Simulation summary

Within r2SCAN, interstitial H at the C core of the 30° Shockley partial in SiC (carborundum) (F-43m) (Burgers vector 1/6⟨112⟩, line along ⟨110⟩, glide plane (111), core structure: glide set, with its core atoms paired along the line, one defect per 12.3 Å of line) (remark: not checked against measurements) is found to have a Fermi level above the bulk VBM at which the defect at the core changes between charge states 0 and -1 of 1.30 eV and a Fermi level above the bulk VBM at which the defect in the bulk changes between charge states +1 and -1 of 1.30 eV.
Within r2SCAN on HSE06 geometries, Hf substituting for Al complexed with Zr substituting for Al (HfAl–ZrAl) in sapphire (aluminum(III) oxide) (charge +1, spin 1/2, about C3 symmetry, nucleus: Al with 6 O at 1.83 to 2.01 Å, 3.49 Å from the atom with the most spin, mean of 3 alike) (remark: the isotropic part lacks core polarization) is found to have an isotropic component of the aluminum-27 hyperfine interaction of 2.69 MHz and a ²⁷Al anisotropic hyperfine constant b (A∥ = a + 2b) of 0.44 MHz.
Vanadium substituting for Zr in monoclinic zirconium(IV) oxide (net spin 0 μB at charge +1 and 1 μB at charge 0) was studied in DD-r2SCAN + one-dimensional multiphonon theory with HSE06 coupling (remark: the host also self-traps holes; depends on where the coupling is taken; such values missed their lab check badly, and real capture can be far faster), where its direct NMP hole capture cross section, 300 K, charge state 0 equals 1.2e-17 cm².
diffusion of the Si self-interstitial in bulk Pnma NiSi was studied in r2SCAN (remark: this method missed its lab check; the defect's lowest form includes an antisite, and might come apart), where its migration energy barrier equals 1.15 eV.
interstitial H near the interface of GeO2 on Ge(110) (2.4 Å into the Ge from interface 2, bonded to 2 Ge at charge +1, bonded to 1 Ge at charge -1) was studied in r2SCAN (remark: one site in one model; a metastable level in HSE06; the same calculation in HSE06 missed its lab check), where its 0/-1 trap level above the germanium valence band edge equals 0.03 eV.
The Al-Ti pair (Al on Ru's site and Ti on Ru's site) in Ru (P63/mmc) (96-site supercell) was studied in r2SCAN (remark: this method missed its lab check on indium's pairs in Cu and Ag), where its binding energy of the lowest-energy configuration found (positive = attractive) equals 0.043 eV.
Within r2SCAN+rVV10, RuCp2/RuAl(110), bare surface (coverage 1.00 per nm², intact) (remark: partly dissociated, with a bond stretched by over 18%; at best metastable, as a reacted form is lower in r2SCAN+rVV10) is found to have a nearest adsorbate Ru–surface Ru bond distance of 2.44 Å, a d_min(Ru_ads-Al_surf) of 2.55 Å, a d_min(C_ads-Ru_surf) of 2.15 Å, a d_min(C_ads-Al_surf) of 2.19 Å, a largest Δd(Ru-C) on adsorption of 2.203 Å and a largest change in C–C bond distance upon adsorption of 0.125 Å.
Within r2SCAN+rVV10//rev-vdW-DF2, the reaction MoCp(CO)(NO)* → MoCp(NO)* + CO* on Mo(321) (remark: the same calculation in rev-vdW-DF2 missed its lab check) is found to have an ETS − EIS, with the adsorbed reactant as initial state of 0.69 eV.
an individual Co adatom on Rh(111) at +3% (tensile) in-plane biaxial strain was studied in transition-state theory on PBEsol (remark: not checked against measurements), where its per-path rate constant for hopping in the lowest-barrier direction at 25 °C equals 4.1e+07 s⁻¹, its per-path rate constant for hopping in the lowest-barrier direction at 100 °C equals 4.1e+08 s⁻¹, its per-path rate constant for hopping in the lowest-barrier direction at 250 °C equals 5.6e+09 s⁻¹ and its per-path rate constant for hopping in the lowest-barrier direction at 400 °C equals 2.4e+10 s⁻¹.
Within DLPNO-CCSD(T)/CBS//B3LYP-D4 plus ωB97M-V/SMD solvation, the aqueous cleavage of the Si-C bond of Si(OH)3-CH3 (a cluster model of a low-k organosilicate) by OH⁻ (1 further explicit water, etchant at 1 mol/L, associative path) (remark: this method missed its lab check; with so few waters the separated reactants lie too high, so the etchant seems too reactive) is found to have a Gibbs energy change ΔG for forming the prereaction complex from the separated reactants at 25 °C of -17.1 kJ mol⁻¹, a Gibbs free energy of the first transition state (Si-O bond formation and H transfer) relative to the separated reactants at 25 °C of 34.2 kJ mol⁻¹, a ΔG(INT) vs. separated reactants (adduct, 25 °C) of 8.1 kJ mol⁻¹, a ΔG‡ of TS2 for Si–C cleavage with 2 H transfers at 25 °C, measured from the separated reactants of 96.5 kJ mol⁻¹ and a free energy of the product complex with respect to the isolated reactants at 25 °C of -118.1 kJ mol⁻¹.
Within DD-r2SCAN, a vacancy on the Zn sublattice (VZn) in sphalerite (zinc monosulfide) (net spin 1 μB at charge +1 and 0 μB at charge 0) (remark: from an extrapolated curve; such barriers missed their lab check, and real ones can be far lower) is found to have a classical thermal barrier for hole capture from the 1D configuration-coordinate model, starting charge state 0 of 0.00 eV and a Marcus barrier for valence-band hole capture by the 0 charge state of 0.00 eV.
the reaction AlH(CH3)2* → AlH(CH3)* + CH3* on Al/Ni-terminated NiAl(110) precovered with 7.5 CH3 per nm² (0.94 nm² cell) was studied in harmonic transition-state theory on r2SCAN+rVV10//rev-vdW-DF2 (remark: the same calculation in rev-vdW-DF2 missed its lab check on clean surfaces' barriers; the layer rearranges into a lower form than its reference; the barrier may be far too high, as the path may not begin at the reactant's lowest pose; counts from the reactant's rearranged layer; the top may be too high, as its layer is in a higher form than the reactant's), where its log₁₀(k_−1/s⁻¹), reverse step, per site with θ = 1 for each reacting adsorbate, T = 300 °C equals 1.4.
one zirconium atom on an unsupported 1T-ZrS2 monolayer with two sulfur vacancies, one on each side, at the closest possible distance was studied in RPBE on r2SCAN+rVV10 geometries (remark: not checked against measurements; the empty opening is metastable; assumes that the spin changes freely), where its out-of-plane migration barrier through the layer from the landing site equals 1.87 eV and its energy barrier for passing through the monolayer from its lowest-energy site equals 2.50 eV.
Ti-alloyed polar Pca2₁ ZrO2 with Ti on 12.5% of cation sites ((001) film at -2% biaxial strain, one quasi-random Zr28Ti4O64 cell, uniform polarization reversal with the polar and spacer layers swapping roles) was studied in LDA (remark: not checked against measurements), where its polarization switching barrier equals 42.9 meV per formula unit, its energy difference between the reversed and initial states at fixed dopant positions equals 0.9 meV per formula unit and its half the switched polarization along c equals 64.6 μC/cm2.
Within r2SCAN on HSE06 geometries, In on Si's site next to S on Si's site in diamond cubic Si (Fd-3m) (charge 0, spin 1/2, about C3v symmetry, nucleus: Si with 4 Si at 2.35 to 2.37 Å, 3.76 Å from the atom with the most spin, mean of 6 alike) (remark: probably depends on the cell's size) is found to have a spin-up minus spin-down electron count in the atom's Voronoi cell of 0.014 electrons.
Within r2SCAN, Al on Y's site next to N on O's site in cubic Y2O3 (Ia-3) (charge 0, C1 symmetry, local vibrational mode: the 2nd highest of 2, mainly a stretch of O-Al) (remark: its lab check passed, but had no case like this; may lie within the host's longitudinal optical band) is found to have a harmonic frequency of 638 cm^-1.
Within rev-vdW-DF2//r2SCAN+rVV10, the reaction Hf* + 4 F* + CO(g) → Hf vacancy + HfF4(CO)(g) at a top Hf atom (originally bonded to 6 F) on HfOF2 in amorphous form (1.39 nm² cell) (remark: not checked against measurements; one site of one small amorphous model) is found to have an overall reaction energy per atom removed of 1.97 eV.
A Zn atom (bonded to 4 O; 2.30 Å from the defect) at an O vacancy (charge 0; the missing O was bonded to 1 Ga and 3 Zn; nearest metals Ga at 1.4 Å, Zn at 1.7 Å, Zn at 2.0 Å, Zn at 2.3 Å and Zn at 3.4 Å) in a-Ga-Zn-O (cation ratio Ga:Zn = 1:5) was studied in LAK on r2SCAN geometries (remark: such values missed their lab check; a learned potential made the glass; the sign means little, as η is near 1), where its C_Q (e²qQ/h) of ⁶⁷Zn equals 21.8 MHz.
Within RPBE on r2SCAN geometries, Ta_i migration in RuSi (ruthenium monosilicide) (Pm-3m) (remark: not checked against measurements; a lower path may be missing) is found to have a barrier to long-range 3D migration of 2.47 eV, a transition-state solution energy of Ta, highest saddle, vs. elemental bulk Ta of 8.84 eV and a diffusion barrier between interstitial sites, excluding paths that rest on a host atom's site of 1.10 eV.
Within ωB97M-V/C-PCM//B3LYP-D4, aqueous F⁻ ring opening of SiH2(SiH2)5 at the SiH2-SiH2 Si-Si bond (cluster representation of a-Si) (3 further explicit waters, etchant at 1 mol/L, an alternative to the lowest path found, associative path) (remark: this method missed its lab check; rough, as a constrained structure stands in for a saddle) is found to have a maximum Gibbs energy rise from the reactants or any minimum to a later transition state at 25 °C of 88.3 kJ mol⁻¹.
An O atom (bonded to 1 In, 1 Ga and 1 Zn; 3.20 Å from the defect) at an O vacancy (charge +2; the missing O was bonded to 2 Ga and 1 Zn; nearest metals Zn at 2.0 Å, Ga at 2.3 Å, Ga at 2.6 Å, In at 3.0 Å and Ga at 3.7 Å) in amorphous InGaZnO_x (In/Ga/Zn molar ratio 1/4/1) was studied in r2SCAN (remark: not checked against measurements; a learned potential made the glass; includes a lasting rearrangement of the glass; without the cell's charged background, about 0.2 eV higher per unit of positive charge; with the core hole its sign may differ), where its initial-state contribution to the O 1s binding energy shift from the average over O atoms in the defect-free film equals -0.77 eV and its defect-induced initial-state shift in the O 1s binding energy of the same atom equals -0.11 eV.
Within r2SCAN+rVV10, the ligand transfer F* + AlH(CH3)2 → H* + AlF(CH3)2, which hands H to a top Al atom (originally bonded to 5 F) on α-AlF3(01-12) at its fivefold-coordinated site (1.92 nm² cell) (remark: this method missed its lab check on barriers; a lower path may exist; the saddle may be that of another motion) is found to have a barrier height measured from the adsorbed state of 2.15 eV, a transition-state energy relative to the separated reactants of -0.40 eV, a transition-state energy relative to the adsorbed products of 1.70 eV and an overall energy barrier, desorption included (largest energy rise from any state to any later state) of 2.97 eV.
Within r2SCAN+rVV10, monolayer TaOFCl (NbOI2 type, ordered Cl/F bridges, metals paired across the chlorine bridges) (relaxed from a polar start) (remark: not checked against measurements; it has no polar well) is found to have a valence band maximum relative to the vacuum above (at X) of -5.550 eV and a conduction band minimum at Y relative to the top vacuum level of -4.520 eV.
Within r2SCAN+rVV10, polar o-ZrO2 with 6.25% of the cations replaced by La and 1.56% of the O sites left vacant as compensation (clamped to the polar phase's (111) plane at -1% biaxial strain, in its own lowest orientation, one quasi-random Zr30La2O63 cell) is found to have a volume per cation site of 34.22 Å3 and an average in-plane stress (positive = tensile, negative = compressive) of -3.4 GPa.
Within rev-vdW-DF2, TaCp adsorbed on Si-terminated TaSi2(10-12) precovered with 11.8 Si per nm² (1.53 nm² cell) is found to have a Bader charge on the adsorbate (net) of 0.84 e, a work-function difference between the surface with and without the adsorbate of -0.42 eV and a largest harmonic frequency of the adsorbed species of 3152 cm^-1.
the gas-phase protolysis PtH(CH3)2Cp + H2 → PtH2(CH3)Cp + CH4 was studied in ωB97X-D3(BJ), where its ΔSr(T = 298 K, P = 1 bar) equals 14.1 J/(mol K) and its ΔZPE of reaction equals 15.6 kJ mol⁻¹.
Within r2SCAN with half a core hole, a random O atom in amorphous In2O3 (defect-free) (remark: such values missed their lab check; a learned potential made the glass) is found to have a mean of 56 site-resolved O K-edge NEXAFS onsets (threshold of 0.25 Mb, spectra broadened by 1 eV and calibrated to the experimental peak of ZnO) of 531.39 eV, a 56-site minimum of the O K-shell photoabsorption threshold Eth (0.25 Mb crossing, 1 eV smearing, calibrated to the experimental ZnO peak position) of 530.79 eV, an onset energy E_onset of the O K absorption edge at 0.25 Mb (largest of 56 site values, 1 eV broadening, calibrated against the measured ZnO peak) of 532.09 eV, a SD (1σ) of the O K-edge XANES onset energy over 56 sites of 0.31 eV, a mean O K-edge NEXAFS onset of the 19 sites having 3 In as bonded neighbours (threshold of 0.25 Mb, spectra broadened by 1 eV and calibrated to the experimental peak of ZnO) of 531.16 eV and a mean O K-edge NEXAFS onset of the 37 sites having 4 In as bonded neighbours (threshold of 0.25 Mb, spectra broadened by 1 eV and calibrated to the experimental peak of ZnO) of 531.51 eV.
the gas-phase formation of PtH(CH2CHCH2) and AlH2(CH2CHCH2) from Pt(CH2CHCH2)2 and AlH3 via ligand exchange was studied in transition-state theory with Eckart tunneling on PW6B95-D3(BJ)//ωB97X-D3(BJ) (remark: not checked against measurements; in ωB97M-V at 300 °C it's limited by the products' separation, so only an upper bound; a lower saddle may exist; overstated, as the saddle lies below the reactants; the pair may be trapped as a complex), where its log10 of the high-pressure-limit rate constant (cm³ molecule⁻¹ s⁻¹) at 100 °C equals -17.3, its log10 of the high-pressure-limit rate constant (cm³ molecule⁻¹ s⁻¹) at 200 °C equals -15.0, its log10 of the high-pressure-limit rate constant (cm³ molecule⁻¹ s⁻¹) at 300 °C equals -13.5 and its log10 of the high-pressure-limit rate constant (cm³ molecule⁻¹ s⁻¹) at 400 °C equals -12.4.
gaseous AlCl2(iPr-amd)⁻ (doublet, anion of: dichloro(N,N'-diisopropylacetamidinato)aluminium) was studied in ωB97X-D3(BJ) (remark: the ion is at best metastable), where its shortest center-to-ligand Al-Cl distance equals 2.167 Å, its center-to-ligand d_max(Al–Cl) equals 2.180 Å, its center–ligand internuclear distance R(Al–N) equals 1.834 Å, its angle subtended at Al by two Cl atoms equals 105 deg, its smallest chlorine–aluminum–nitrogen angle equals 118 deg and its ∠(Cl–Al–N)_max equals 120 deg.
The reaction Ni(CO)4 → Ni(CO)3* + CO* (dissociative adsorption) on bare Ta(110) (1.23 nm² cell) was studied in r2SCAN+rVV10, where its change in activation energy on including ZPE, with the adsorbed state as the initial state equals 0.00 eV, its zero-point correction to ETS, with the separated reactants as the zero of energy equals -0.06 eV, its ZPE correction to the adsorption energy of the unreacted adsorbed state equals -0.07 eV and its zero-point vibrational energy (ZPVE) correction to the reaction energy of the product relative to the separated reactants equals -0.06 eV.
Within transition-state theory on r2SCAN+rVV10, the reaction O-SiMe(OMe)2* + O3 → O-Si(OMe)2(OOOMe)* (oxidant's insertion; following O-H* + SiMe(OMe)3 → O-SiMe(OMe)2* + MeOH; the grafted Si is bonded to one O of the surface) on OH-terminated α-cristobalite SiO2(101), 4.9 single SiOH/nm² (1.63 nm² cell) (remark: not checked against measurements; a spin crossing wasn't calculated; one determinant describes ozone poorly; other bonds change too) is found to have a log k (base 10, s⁻¹) referenced to the adsorbed state, T = 300 °C of 3.8 and a log k (base 10, s⁻¹) referenced to the adsorbed state, T = 400 °C of 4.9.
Within LAK on r2SCAN geometries, an H atom (neighbours In at 1.98 Å (which has 5 O), In at 2.13 Å (5 O); nearest O at 2.60 and 2.64 Å) at an O vacancy holding one H (charge +1; as H on metal; the missing O was bonded to 3 In and 1 Zn; nearest metals In at 1.9 Å, In at 2.3 Å, In at 2.3 Å, Zn at 2.7 Å and In at 3.3 Å) in amorphous In-Zn oxide (In:Zn = 2:1) (remark: such values missed their lab check, which had only other elements; a learned potential made the glass) is found to have a ²H quadrupole coupling constant C_Q of 0.039 MHz and a ηQ of 0.35.